Simulation summary

compound  space group  theory  remark  density of states within about 0.4 eV of the Fermi energy [states/eV per atom]
TaW₃S₄Se₄  Imm2, #44  GFN1-xTB (tight binding)  -  0.353
Ga₂Al₆P₆BiSb  Cm, #8  rSCAN  doubtful: the average over energy may be far from the value at the Fermi level itself, and can even change the other way  0.077